HoAu$_{2}$Si$_{2}$ (space group No. 139) | DFT-r2SCAN | density of states at the Fermi energy: 0.23 per eV per atom
Sr2PtO4 (space group I41/acd) | DFT-r2SCAN | shear elastic modulus: 29.2 GPa | tensile modulus: 81.8 GPa | transverse contraction ratio: 0.40 | volumetric mass density: 7.34 g/cm3 | incompressibility K: 136 GPa | universal elastic anisotropy (A$_{U}$): 13
Rh4Zn2SnSi (space group P4/mmm) | DFT-r2SCAN | K$_{0}$: 207 GPa
BaLaMg$_{2}$Sn$_{2}$ (space group No. 164) | DFT-r2SCAN | density of states at the Fermi energy: 0.51 per eV per atom
La2CS (space group R-3m) | DFT-r2SCAN | interband contribution to ε$_{2}$ at 3 eV: 3.5 | interband contribution to ε$_{2}$ at 5 eV: 8.0
ZrPt$_{7}$Ge$_{2}$ (space group No. 139) | DFT-r2SCAN | E$_{f}$: -0.73 eV/atom
MnNb$_{4}$Te$_{8}$ (space group No. 194) | r2SCAN+rVV10 | manganese 3d occupation number per atom: 5.5 | centroid of the occupied Mn 3d PDOS (E$_{F}$ = 0): -3.52 eV | niobium 4d occupation number per atom: 4.4 | centroid of the occupied Nb 4d PDOS (E$_{F}$ = 0): -2.25 eV | tellurium 5s occupation number per atom: 1.8 | centroid of the occupied Te 5s PDOS (E$_{F}$ = 0): -11.47 eV
RbU$_{2}$O$_{5}$F (space group No. 123) | DFT-HSE06 | calculated E$_{g}$^dir: 3.78 eV
ZrFe$_{2}$P$_{2}$ (space group No. 164) | DFT-r2SCAN | interband contribution to ε$_{2}$ at 0.5 eV: 53 | interband contribution to ε$_{2}$ at 0.75 eV: 38 | interband contribution to ε$_{2}$ at 1 eV: 30 | interband contribution to ε$_{2}$ at 1.25 eV: 26 | interband contribution to ε$_{2}$ at 1.5 eV: 25 | interband contribution to ε$_{2}$ at 2 eV: 15
Pd$_{8}$SiBi$_{2}$ (space group No. 12) | DFT-r2SCAN | intensity reflection coefficient at 450 nm: 48 % | intensity reflection coefficient at 550 nm: 55 % | intensity reflection coefficient at 633 nm: 58 % | intensity reflection coefficient at 650 nm: 58 %
CrSbSe$_{2}$ (space group No. 166) | DFT-r2SCAN | intensity reflection coefficient at 450 nm: 43 % | intensity reflection coefficient at 550 nm: 47 % | intensity reflection coefficient at 633 nm: 49 % | intensity reflection coefficient at 650 nm: 48 %
La3Ga2 (space group P4/mbm) | DFT-r2SCAN | product of resistivity and electron mean free path along the least favourable axis: 31.5 ×10⁻¹⁶ Ω m²